Relaxed structures from a DFT study of these cases:
- the reaction Hf(OiPr)2* + F* + iPrOH(g) → Hf(OiPr)3* + HF(g) at a top Hf atom (originally bonded to 6 F) on HfF4(100)
- the reaction Hf(OiPr)3* + F* → Hf vacancy + HfF(OiPr)3(g) at a top Hf atom (originally bonded to 6 F) on HfF4(100)
- the reaction Hf* + 4 F* → Hf vacancy + HfF4(g) at a top Hf atom (originally bonded to 6 F) on HfF4(100)
- the reaction Hf* + 4 F* + 3 iPrOH(g) → Hf vacancy + HfF(OiPr)3(g) + 3 HF(g) at a top Hf atom (originally bonded to 6 F) on HfF4(100)
- the etch reaction HfF4(s) + 3 iPrOH(g) → HfF(OiPr)3(g) + 3 HF(g) of bulk HfF4 (C2/c)
- a top Hf atom (originally bonded to 6 F) carrying 2 OiPr (the surface has 2 F fewer) on HfF4(100)
- a top Hf atom (originally bonded to 6 F) carrying 3 OiPr (the surface has 3 F fewer) on HfF4(100)

They can include metastable forms and reference structures, such as a clean host or a free molecule. Learned potentials proposed many of the starting structures, and made any amorphous part.

A slab (C9F125H21Hf32O3), relaxed in r2SCAN+rVV10 with the first 54 atoms held:
190
Lattice="12.5099 0 0 -3.1301 12.1119 0 0 0 32.5" pbc="T T F"
F 6.862 3.337 6
F -0.847 4.198 6.009
F -0.958 9.393 6
F 3.844 10.254 6.009
F 12.185 1.041 6.611
F 3.534 3.062 6.595
F 4.365 7.097 6.611
F 8.224 9.118 6.595
F 9.27 5.714 6.898
F 1.45 11.769 6.898
F 7.005 0.626 7.086
F -0.815 6.682 7.086
F 9.272 3.13 7.294
F 1.452 9.186 7.294
Hf 7.364 2.529 7.61
Hf 10.753 4.718 7.566
Hf -0.456 8.585 7.61
Hf 2.933 10.774 7.566
F 1.586 2.205 8.095
F 6.276 8.261 8.095
F 4.196 5.037 8.199
F 8.885 11.093 8.199
F 5.468 2.561 8.308
F 10.158 8.617 8.308
F 11.482 2.902 8.389
F 3.661 8.958 8.389
Hf -0.117 1.059 8.47
Hf 3.429 3.119 8.461
Hf 4.573 7.115 8.47
Hf 8.118 9.175 8.461
F 7.421 4.031 8.985
F -0.319 5.206 9.028
F -0.399 10.087 8.985
F 4.371 11.262 9.028
F 1.973 4.347 9.243
F 6.662 10.404 9.243
F 10.512 0.708 9.254
F 3.602 1.217 9.28
F 8.157 1.512 9.276
F 6.129 6.044 9.302
F 2.691 6.764 9.254
F 8.292 7.274 9.28
F 0.337 7.568 9.277
F -1.691 12.1 9.302
F 9.638 5.04 9.384
F 1.818 11.096 9.384
F 0.243 1.979 10.409
F 4.248 3.604 10.396
Hf 7.881 5.522 10.368
Hf 1.084 5.927 10.354
F 4.932 8.034 10.41
F 8.938 9.661 10.396
Hf 0.06 11.578 10.368
Hf 5.774 11.983 10.354
F 7.169 0.302 11.437
F 8.664 3.9 11.435
F 6.287 4.603 11.416
F 2.779 5.407 11.424
F -0.654 6.357 11.439
F 0.836 9.957 11.443
F -1.535 10.658 11.411
F 7.465 11.459 11.427
F 4.668 0.393 11.501
F 2.287 0.925 11.51
F 9.442 1.52 11.498
F 0.612 4.203 11.453
F 9.351 6.434 11.523
F 6.976 6.982 11.513
F 1.623 7.57 11.507
F 5.3 10.256 11.453
Hf 0.916 2.274 12.338
F 2.785 3.086 12.35
Hf 4.384 4.428 12.311
Hf 5.607 8.329 12.333
Hf 9.079 10.481 12.311
F 0.002 0.39 12.358
F 4.695 6.448 12.361
F 7.475 9.14 12.358
F 5.175 2.574 12.718
F 11.425 2.567 12.724
F 3.609 8.622 12.715
F 9.868 8.622 12.726
F 2.52 10.801 13.038
Hf 5.95 0.712 13.12
F 7.558 2.051 13.115
Hf 9.421 2.874 13.099
F 10.347 4.747 13.061
Hf 10.652 6.764 13.141
F -0.258 8.102 13.118
Hf 1.61 8.92 13.108
F 0.907 3.629 13.943
F 8.064 4.226 13.932
F 5.681 4.771 13.928
F 5.584 9.69 13.936
F -2.128 10.812 13.917
F 4.049 0.517 13.993
F 9.72 0.94 13.972
F 1.661 1.228 14.002
F 3.188 4.857 14.002
F -0.255 5.786 14.039
F 8.739 6.596 14.026
F 1.918 7.002 14.008
F 6.341 7.296 14.025
F 0.254 10.251 13.957
F 7.873 10.918 13.998
F 4.403 11.836 14.036
F 6.048 1.542 15.041
F 10.122 3.172 15.02
F 2.341 9.237 15.016
Hf 1.469 5.266 15.111
Hf 7.139 5.683 15.091
F -1.744 7.57 15.075
Hf 6.129 11.336 15.07
Hf -0.659 11.733 15.082
F 0.702 0.063 16.069
F 2.245 3.604 16.137
F 6.763 3.905 16.122
F 8.911 5.151 16.142
F 5.421 6.127 16.15
F 6.944 9.699 16.118
F 1.086 11.186 16.138
F 8.355 0.811 16.154
F -0.149 4.421 16.208
F 0.552 6.851 16.195
F -1.084 9.961 16.162
F 4.574 10.476 16.237
F 2.946 1.126 16.397
F 7.516 12.071 16.394
F 2.844 5.941 16.465
F 7.658 7.176 16.461
Hf 6.894 2.018 16.944
Hf 10.46 4.069 16.95
F 11.367 2.23 17.04
Hf -0.897 8.068 16.982
Hf 2.655 10.122 16.954
F 3.499 8.288 17.145
F 6.148 0.105 17.175
F 4.881 2.689 17.156
F 9.593 8.631 17.211
F 8.753 2.916 17.323
F 10.845 6.14 17.269
F 0.936 8.986 17.349
Hf 7.661 8.704 17.806
Hf 12.098 0.41 17.857
Hf 2.986 2.637 17.861
Hf 4.302 6.391 18.02
F 1.082 1.956 18.079
F 5.796 8.095 18.104
F 7.962 10.623 18.339
F -2.101 11.486 18.561
O 3.051 4.48 18.712
H 0.411 4.879 18.66
O 5.805 5.367 18.665
F 6.833 1.983 18.826
F 10.673 4.042 18.822
H 1.263 6.435 18.84
F 2.757 10.271 18.829
H 8.379 5.578 18.942
F -0.95 8.084 18.865
F 3.567 1.488 19.241
C 0.964 5.516 19.349
F 11.272 0.992 19.453
H 8.035 3.908 19.457
F 8.111 8.072 19.526
C 7.934 4.958 19.723
O 3.761 7.17 19.651
C 2.171 4.782 19.876
C 6.481 5.331 19.931
H 1.127 2.876 20.16
H 0.285 5.792 20.156
H 1.554 8.502 20.183
H 6.44 6.342 20.348
H 3.996 9.078 20.31
H 5.761 3.366 20.448
H 2.767 5.439 20.502
H 8.508 5.133 20.635
C 1.817 3.546 20.677
C 3.624 8.128 20.701
C 5.772 4.372 20.869
H 2.704 2.993 20.985
H 4.747 4.695 21.048
C 2.159 8.285 21.062
H 1.779 7.379 21.541
H 1.299 3.877 21.578
H 5.521 7.675 21.648
H 6.29 4.337 21.831
H 2.04 9.113 21.763
C 4.461 7.716 21.898
H 4.151 6.737 22.271
H 4.331 8.443 22.701

A slab (C9F125H21Hf32O3), relaxed in r2SCAN+rVV10 with the first 54 atoms held:
190
Lattice="12.5099 0 0 -3.1301 12.1119 0 0 0 32.5" pbc="T T F"
F 6.862 3.337 6
F -0.847 4.198 6.009
F -0.958 9.393 6
F 3.844 10.254 6.009
F 12.185 1.041 6.611
F 3.534 3.062 6.595
F 4.365 7.097 6.611
F 8.224 9.118 6.595
F 9.27 5.714 6.898
F 1.45 11.769 6.898
F 7.005 0.626 7.086
F -0.815 6.682 7.086
F 9.272 3.13 7.294
F 1.452 9.186 7.294
Hf 7.364 2.529 7.61
Hf 10.753 4.718 7.566
Hf -0.456 8.585 7.61
Hf 2.933 10.774 7.566
F 1.586 2.205 8.095
F 6.276 8.261 8.095
F 4.196 5.037 8.199
F 8.885 11.093 8.199
F 5.468 2.561 8.308
F 10.158 8.617 8.308
F 11.482 2.902 8.389
F 3.661 8.958 8.389
Hf -0.117 1.059 8.47
Hf 3.429 3.119 8.461
Hf 4.573 7.115 8.47
Hf 8.118 9.175 8.461
F 7.421 4.031 8.985
F -0.319 5.206 9.028
F -0.399 10.087 8.985
F 4.371 11.262 9.028
F 1.973 4.347 9.243
F 6.662 10.404 9.243
F 10.512 0.708 9.254
F 3.602 1.217 9.28
F 8.157 1.512 9.276
F 6.129 6.044 9.302
F 2.691 6.764 9.254
F 8.292 7.274 9.28
F 0.337 7.568 9.277
F -1.691 12.1 9.302
F 9.638 5.04 9.384
F 1.818 11.096 9.384
F 0.243 1.979 10.409
F 4.248 3.604 10.396
Hf 7.881 5.522 10.368
Hf 1.084 5.927 10.354
F 4.932 8.034 10.41
F 8.938 9.661 10.396
Hf 0.06 11.578 10.368
Hf 5.774 11.983 10.354
F 7.17 0.302 11.439
F 8.662 3.898 11.434
F 6.287 4.604 11.416
F 2.78 5.407 11.422
F -0.652 6.355 11.441
F 0.837 9.958 11.444
F -1.535 10.657 11.41
F 7.464 11.46 11.427
F 4.669 0.392 11.501
F 2.288 0.924 11.511
F 9.441 1.52 11.5
F 0.612 4.203 11.452
F 9.352 6.435 11.52
F 6.977 6.982 11.514
F 1.623 7.572 11.506
F 5.3 10.256 11.453
Hf 0.916 2.275 12.338
Hf 4.384 4.428 12.31
Hf 5.607 8.328 12.335
Hf 9.079 10.482 12.311
F 0.003 0.39 12.357
F 2.785 3.086 12.35
F 4.695 6.448 12.36
F 7.474 9.14 12.36
F 5.176 2.574 12.72
F 11.425 2.564 12.723
F 3.608 8.621 12.717
F 9.866 8.623 12.724
F 2.519 10.802 13.043
Hf 5.949 0.712 13.123
F 7.558 2.049 13.123
Hf 9.423 2.873 13.099
F 10.349 4.745 13.052
Hf 10.651 6.764 13.139
F -0.258 8.102 13.115
Hf 1.609 8.921 13.109
F 0.902 3.635 13.939
F 8.066 4.224 13.931
F 5.68 4.769 13.928
F 5.582 9.688 13.938
F -2.128 10.815 13.916
F 4.044 0.521 13.989
F 9.719 0.942 13.977
F 1.658 1.234 14.005
F 3.186 4.863 13.994
F 8.742 6.589 14.023
F 1.911 7.002 14.004
F 6.338 7.292 14.027
F 0.253 10.253 13.958
F 7.87 10.921 13.996
F 4.403 11.834 14.038
F -0.268 5.786 14.054
F 10.133 3.177 15.019
F 2.34 9.235 15.02
F 6.043 1.528 15.051
Hf 1.469 5.268 15.11
Hf 7.142 5.676 15.089
F -1.747 7.585 15.069
Hf 6.125 11.335 15.07
Hf -0.659 11.738 15.082
F 0.699 0.067 16.066
F 2.26 3.602 16.114
F 6.765 3.891 16.118
F 8.906 5.138 16.146
F 6.945 9.698 16.11
F 1.092 11.192 16.133
F 8.353 0.811 16.158
F -0.132 4.418 16.231
F 5.435 6.102 16.165
F 0.553 6.852 16.197
F -1.084 9.97 16.159
F 4.572 10.474 16.246
F 2.947 1.124 16.406
F 2.856 5.951 16.444
F 7.681 7.177 16.438
F 7.513 12.069 16.395
Hf 6.893 2.014 16.954
F 11.363 2.226 17.048
Hf 10.466 4.067 16.952
Hf -0.9 8.072 16.973
Hf 2.648 10.121 16.96
F 6.151 0.099 17.199
F 4.879 2.685 17.175
F 10.836 6.145 17.248
F 3.484 8.288 17.16
F 9.59 8.65 17.196
F 8.758 2.917 17.338
F 0.925 8.991 17.34
Hf 7.665 8.7 17.791
Hf 12.096 0.398 17.857
Hf 2.972 2.652 17.859
Hf 4.298 6.39 18.026
F 5.809 8.044 18.03
F 1.087 1.929 18.07
F 7.939 10.619 18.344
F -2.114 11.454 18.551
O 2.962 4.509 18.674
H 0.359 5.306 18.702
O 5.758 5.323 18.696
F 6.847 1.974 18.837
F 10.708 4.067 18.823
F 2.717 10.245 18.841
H 1.447 6.7 18.938
F -0.977 8.09 18.854
H 8.323 5.592 19.008
F 3.556 1.553 19.281
C 1.033 5.803 19.401
F 11.289 0.994 19.457
H 8.014 3.91 19.501
F 8.098 8.051 19.509
O 3.823 7.185 19.67
C 7.884 4.954 19.777
H 4.893 9.636 19.836
C 2.117 4.853 19.85
H 0.752 3.154 19.985
C 6.418 5.286 19.972
H 0.433 6.124 20.253
H 5.748 3.29 20.438
H 6.338 6.29 20.409
C 1.553 3.634 20.55
H 2.801 5.358 20.525
H 2.758 8.653 20.586
H 8.442 5.133 20.698
H 2.325 2.905 20.8
C 3.687 8.1 20.755
C 4.85 9.076 20.768
C 5.725 4.286 20.88
H 5.795 8.55 20.923
H 4.687 4.573 21.054
H 1.109 3.97 21.488
H 4.717 9.794 21.579
H 6.231 4.244 21.847
H 2.709 6.7 22.101
C 3.591 7.34 22.068
H 4.481 6.726 22.223
H 3.516 8.048 22.895

A slab (C9F125H21Hf32O3), relaxed in r2SCAN+rVV10 with the first 54 atoms held:
190
Lattice="12.5099 0 0 -3.1301 12.1119 0 0 0 32.5" pbc="T T F"
F 6.862 3.337 6
F -0.847 4.198 6.009
F -0.958 9.393 6
F 3.844 10.254 6.009
F 12.185 1.041 6.611
F 3.534 3.062 6.595
F 4.365 7.097 6.611
F 8.224 9.118 6.595
F 9.27 5.714 6.898
F 1.45 11.769 6.898
F 7.005 0.626 7.086
F -0.815 6.682 7.086
F 9.272 3.13 7.294
F 1.452 9.186 7.294
Hf 7.364 2.529 7.61
Hf 10.753 4.718 7.566
Hf -0.456 8.585 7.61
Hf 2.933 10.774 7.566
F 1.586 2.205 8.095
F 6.276 8.261 8.095
F 4.196 5.037 8.199
F 8.885 11.093 8.199
F 5.468 2.561 8.308
F 10.158 8.617 8.308
F 11.482 2.902 8.389
F 3.661 8.958 8.389
Hf -0.117 1.059 8.47
Hf 3.429 3.119 8.461
Hf 4.573 7.115 8.47
Hf 8.118 9.175 8.461
F 7.421 4.031 8.985
F -0.319 5.206 9.028
F -0.399 10.087 8.985
F 4.371 11.262 9.028
F 1.973 4.347 9.243
F 6.662 10.404 9.243
F 10.512 0.708 9.254
F 3.602 1.217 9.28
F 8.157 1.512 9.276
F 6.129 6.044 9.302
F 2.691 6.764 9.254
F 8.292 7.274 9.28
F 0.337 7.568 9.277
F -1.691 12.1 9.302
F 9.638 5.04 9.384
F 1.818 11.096 9.384
F 0.243 1.979 10.409
F 4.248 3.604 10.396
Hf 7.881 5.522 10.368
Hf 1.084 5.927 10.354
F 4.932 8.034 10.41
F 8.938 9.661 10.396
Hf 0.06 11.578 10.368
Hf 5.774 11.983 10.354
F 7.168 0.297 11.437
F 8.658 3.901 11.442
F 6.285 4.603 11.414
F 2.777 5.408 11.427
F -0.654 6.363 11.437
F 0.843 9.961 11.443
F -1.534 10.656 11.411
F 7.467 11.46 11.424
F 4.669 0.388 11.507
F 2.287 0.922 11.511
F 9.441 1.518 11.505
F 0.607 4.205 11.452
F 9.352 6.441 11.514
F 6.975 6.979 11.516
F 1.619 7.578 11.498
F 5.304 10.256 11.453
Hf 0.916 2.277 12.335
F 2.782 3.086 12.34
Hf 4.385 4.426 12.311
Hf 5.607 8.325 12.337
Hf 9.078 10.483 12.31
F 0.003 0.392 12.356
F 4.693 6.446 12.364
F 7.474 9.138 12.36
F 5.173 2.572 12.724
F 11.425 2.566 12.722
F 3.608 8.625 12.713
F 9.866 8.626 12.726
Hf 5.955 0.713 13.124
F 7.557 2.051 13.111
Hf 9.425 2.873 13.107
F 10.343 4.745 13.05
Hf 10.644 6.764 13.135
F -0.259 8.105 13.128
Hf 1.607 8.921 13.107
F 2.523 10.802 13.061
F 0.903 3.632 13.938
F 5.689 4.763 13.927
F 5.581 9.686 13.936
F 0.251 10.27 13.938
F -2.133 10.826 13.917
F 4.053 0.533 13.996
F 9.718 0.952 13.992
F 1.664 1.238 14.002
F 8.073 4.205 13.959
F 3.193 4.839 14.002
F -0.267 5.784 14.025
F 8.729 6.575 14.014
F 1.925 6.988 13.965
F 6.331 7.287 14.034
F 7.865 10.926 13.99
F 4.417 11.839 14.033
F 10.157 3.182 15.027
F 2.314 9.211 15.03
F 6.064 1.523 15.057
Hf 1.466 5.282 15.089
Hf 7.137 5.67 15.102
F -1.773 7.573 15.061
Hf 6.127 11.328 15.073
Hf -0.653 11.744 15.073
F 0.727 0.087 16.082
F 2.208 3.609 16.146
F 6.779 3.878 16.133
F 0.529 6.895 16.133
F 6.942 9.7 16.103
F -1.084 9.975 16.131
F 1.09 11.189 16.133
F 8.365 0.79 16.183
F -0.141 4.459 16.222
F 8.914 5.14 16.162
F 5.425 6.081 16.173
F 4.555 10.458 16.233
F 2.977 1.142 16.399
F 2.836 5.978 16.41
F 7.667 7.173 16.44
F 7.536 12.074 16.382
Hf 6.91 2.002 16.965
Hf 10.479 4.07 16.96
Hf -0.928 8.091 16.96
Hf 2.64 10.106 16.973
F 11.42 2.241 17.066
F 9.562 8.682 17.139
F 6.15 0.091 17.207
F 4.894 2.673 17.183
F 3.464 8.274 17.201
F 10.839 6.162 17.265
F 8.788 2.905 17.351
F 0.903 8.994 17.352
Hf 2.988 2.642 17.847
Hf 7.652 8.698 17.796
Hf 12.095 0.373 17.867
F 5.802 8.056 18.038
Hf 4.295 6.36 18.058
F 1.14 1.824 18.151
H 1.334 6.599 18.324
F 7.872 10.619 18.355
H 1.013 4.083 18.512
F -2.167 11.347 18.537
O 3.042 4.556 18.608
O 5.801 5.323 18.678
F 6.865 1.962 18.845
F 10.785 4.091 18.826
F -1.05 8.166 18.838
F 2.709 10.239 18.853
H 8.368 5.566 19.054
C 1.675 4.642 19.195
C 1.131 6.052 19.245
F 3.592 1.643 19.332
H 0.051 5.993 19.381
F 11.275 0.976 19.457
H 8.022 3.881 19.519
F 8.142 8.022 19.487
O 3.872 7.14 19.718
C 7.9 4.924 19.803
H 4.879 9.626 19.88
C 6.436 5.278 19.969
H 1.553 6.613 20.075
H 5.737 3.293 20.439
H 6.364 6.284 20.4
H 1.991 2.949 20.547
C 1.655 3.987 20.56
H 8.437 5.084 20.74
H 2.8 8.577 20.673
C 3.746 8.041 20.811
C 4.882 9.049 20.804
H 0.632 4.001 20.94
C 5.703 4.296 20.864
H 5.845 8.545 20.918
H 4.661 4.594 20.984
H 2.297 4.543 21.243
H 4.759 9.748 21.632
H 6.169 4.267 21.851
H 2.881 6.541 22.114
C 3.704 7.257 22.111
H 4.638 6.714 22.261
H 3.56 7.938 22.951

A slab (C9F125H21Hf32O3), relaxed in r2SCAN+rVV10 with the first 54 atoms held:
190
Lattice="12.5099 0 0 -3.1301 12.1119 0 0 0 32.5" pbc="T T F"
F 6.862 3.337 6
F -0.847 4.198 6.009
F -0.958 9.393 6
F 3.844 10.254 6.009
F 12.185 1.041 6.611
F 3.534 3.062 6.595
F 4.365 7.097 6.611
F 8.224 9.118 6.595
F 9.27 5.714 6.898
F 1.45 11.769 6.898
F 7.005 0.626 7.086
F -0.815 6.682 7.086
F 9.272 3.13 7.294
F 1.452 9.186 7.294
Hf 7.364 2.529 7.61
Hf 10.753 4.718 7.566
Hf -0.456 8.585 7.61
Hf 2.933 10.774 7.566
F 1.586 2.205 8.095
F 6.276 8.261 8.095
F 4.196 5.037 8.199
F 8.885 11.093 8.199
F 5.468 2.561 8.308
F 10.158 8.617 8.308
F 11.482 2.902 8.389
F 3.661 8.958 8.389
Hf -0.117 1.059 8.47
Hf 3.429 3.119 8.461
Hf 4.573 7.115 8.47
Hf 8.118 9.175 8.461
F 7.421 4.031 8.985
F -0.319 5.206 9.028
F -0.399 10.087 8.985
F 4.371 11.262 9.028
F 1.973 4.347 9.243
F 6.662 10.404 9.243
F 10.512 0.708 9.254
F 3.602 1.217 9.28
F 8.157 1.512 9.276
F 6.129 6.044 9.302
F 2.691 6.764 9.254
F 8.292 7.274 9.28
F 0.337 7.568 9.277
F -1.691 12.1 9.302
F 9.638 5.04 9.384
F 1.818 11.096 9.384
F 0.243 1.979 10.409
F 4.248 3.604 10.396
Hf 7.881 5.522 10.368
Hf 1.084 5.927 10.354
F 4.932 8.034 10.41
F 8.938 9.661 10.396
Hf 0.06 11.578 10.368
Hf 5.774 11.983 10.354
F 7.168 0.289 11.438
F 8.658 3.907 11.446
F 6.285 4.602 11.416
F 2.78 5.41 11.426
F -0.653 6.359 11.445
F 0.836 9.953 11.432
F -1.534 10.657 11.413
F 7.471 11.463 11.422
F 4.66 0.389 11.516
F 2.285 0.925 11.507
F 9.446 1.525 11.491
F 0.611 4.203 11.454
F 9.35 6.439 11.523
F 6.975 6.978 11.513
F 1.62 7.575 11.498
F 5.307 10.255 11.453
Hf 0.917 2.275 12.339
F 2.783 3.088 12.343
Hf 4.386 4.427 12.311
Hf 5.609 8.323 12.335
Hf 9.08 10.482 12.309
F 0.005 0.393 12.368
F 4.697 6.445 12.369
F 7.475 9.137 12.352
F 5.168 2.571 12.72
F 11.425 2.569 12.724
F 3.607 8.621 12.707
F 9.863 8.624 12.735
F 2.523 10.801 13.033
Hf 5.956 0.716 13.127
F 7.557 2.048 13.08
Hf 9.42 2.871 13.102
F 10.335 4.746 13.063
Hf 10.644 6.763 13.146
F -0.259 8.103 13.13
Hf 1.606 8.923 13.095
F 0.911 3.626 13.945
F 5.686 4.762 13.934
F 5.578 9.686 13.931
F 0.247 10.271 13.933
F -2.132 10.82 13.923
F 4.083 0.522 14.038
F 9.706 0.937 13.961
F 1.69 1.231 14.001
F 8.059 4.188 13.981
F 3.195 4.849 14.005
F -0.263 5.779 14.034
F 8.731 6.57 14.034
F 1.92 6.995 13.981
F 6.348 7.291 14.029
F 7.869 10.916 13.981
F 4.39 11.838 14.061
F 6.089 1.601 15.04
F 10.142 3.169 15.02
F 2.326 9.231 15.003
Hf 1.473 5.277 15.098
Hf 7.129 5.672 15.115
F -1.765 7.567 15.077
Hf 6.132 11.324 15.065
Hf -0.655 11.731 15.087
F 0.733 0.087 16.078
F 2.242 3.611 16.145
F 5.406 6.14 16.143
F 6.972 9.693 16.096
F -1.113 9.948 16.15
F 8.389 0.801 16.161
F 6.733 3.909 16.191
F -0.132 4.427 16.213
F 8.903 5.138 16.165
F 0.537 6.87 16.158
F 4.598 10.452 16.243
F 1.041 11.141 16.157
F 7.552 12.079 16.335
F 3 1.138 16.424
F 2.826 5.971 16.447
F 7.649 7.158 16.5
Hf 10.477 4.068 16.945
Hf 2.655 10.097 16.941
F 6.122 0.067 17.048
Hf 6.93 1.973 16.968
F 11.368 2.228 17.034
Hf -0.904 8.069 16.983
F 3.503 8.274 17.116
F 8.772 2.922 17.346
F 10.844 6.138 17.252
F 9.583 8.616 17.254
F 4.942 2.605 17.36
F 0.933 8.971 17.354
Hf 7.642 8.727 17.815
Hf 12.081 0.4 17.852
Hf 2.965 2.64 17.865
Hf 4.299 6.397 18.041
F 1.074 1.911 18.06
F 5.78 8.127 18.098
H 0.66 5.508 18.285
F 7.896 10.668 18.303
F -2.14 11.439 18.55
O 3.126 4.538 18.611
H 7.022 3.834 18.667
O 5.804 5.44 18.702
F 7.048 1.598 18.815
F 10.728 4.058 18.816
F 2.758 10.273 18.813
H 8.438 5.826 18.921
F -0.938 8.05 18.867
C 1.02 5.602 19.308
F 11.265 1.006 19.442
C 6.712 4.604 19.381
F 3.393 1.705 19.453
H 1.507 3.553 19.487
H 1.454 6.591 19.452
C 2.033 4.522 19.612
O 3.71 7.232 19.633
F 8.053 8.306 19.605
C 7.966 5.349 19.784
H 0.159 5.501 19.967
H 5.212 3.307 20.241
H 8.688 4.653 20.209
H 4.227 9.115 20.201
H 7.744 6.123 20.518
C 6.056 3.917 20.56
C 3.903 8.184 20.677
H 1.822 8.754 20.668
C 2.583 4.543 21.017
H 6.773 3.259 21.051
H 5.915 7.506 21.068
H 3.191 3.663 21.214
H 3.179 5.44 21.167
H 5.709 4.664 21.276
C 2.582 8.433 21.38
C 4.993 7.704 21.617
H 1.748 4.551 21.721
H 2.236 7.529 21.887
H 4.69 6.792 22.137
H 2.701 9.22 22.126
H 5.201 8.468 22.368

A molecule (C9FH21HfO3), relaxed in r2SCAN+rVV10:
35
C9FH21HfO3
Hf 0.307 -1.006 -1.427
F 0.499 -1.977 -3.073
O 0.621 -2.188 0.04
C 0.786 -2.792 1.301
C -0.575 -3.122 1.889
C 1.596 -1.876 2.202
H 1.344 -3.725 1.146
H -1.144 -2.203 2.051
H -1.139 -3.762 1.209
H -0.47 -3.637 2.845
H 2.557 -1.641 1.744
H 1.777 -2.344 3.171
H 1.053 -0.941 2.367
O -1.465 -0.303 -1.326
C -2.649 0.372 -0.975
C -3.122 -0.102 0.389
C -2.408 1.872 -1.01
H -3.408 0.114 -1.725
H -4.068 0.371 0.658
H -2.38 0.154 1.15
H -3.26 -1.183 0.391
H -1.654 2.145 -0.268
H -3.326 2.419 -0.787
H -2.052 2.178 -1.994
O 1.569 0.425 -1.39
C 2.289 1.608 -1.134
C 2.245 1.921 0.352
C 1.724 2.738 -1.977
H 3.331 1.427 -1.43
H 1.212 2.104 0.662
H 2.637 1.084 0.931
H 2.835 2.81 0.581
H 0.686 2.929 -1.694
H 2.298 3.655 -1.831
H 1.752 2.476 -3.035
